crystal; symmetry; system; method; remark; result
Ti3Ta4NbC4; P3m1; substitutional zirconium impurity at the niobium site (Zr_Nb), 1 in 4; HSE12s; -; N(E) within ~0.4 eV of EF 0.488 states/eV per atom
Ti2VCN2; I4/mmm; -; SevenNet-0 (machine-learned potential); -; "C44 74.42 GPa; Poisson's ratio (Hill) 0.335; aggregate compressional wave velocity VP 8.878 km/s; polycrystalline shear wave velocity 4.423 km/s; Debye temperature derived from elastic moduli 699.0 K"
NbSiC2; Pmn21; -; PBEsol; -; compression modulus 201 GPa
Sc2PAs; P63/mmc; (11-20) surface, 9.4 Å film; PBEsol; -; surface energy γ 1.53 J/m²
Ba2UCoO6; Fm-3m; -; PBEsol+SOC; doubtful; N(E) within ~0.4 eV of EF 0.512 states/eV per atom
In2PSb; I-42d; -; r²SCAN; -; "a 6.236 Å; unit-cell edge length c 12.38 Å; volumetric mass density 5.276 g/cm^3; ⟨dNN⟩ 2.639 Å; average distance between P and its 4 nearest neighbours 2.578 Å"
tetragonal BaWO4; -; substitutional copper impurity at the tungsten site (Cu_W), 12.5% Cu; DD-RSH-CAM; -; "calculated energy of the lowest unoccupied state relative to the highest occupied state 5.345 eV; M_tot per cell 5 μB; largest single-site spin moment (m_max) 0.989 μB"
Sn2Te5; C2/m; -; HSE06; -; calculated Eg^dir 0.938 eV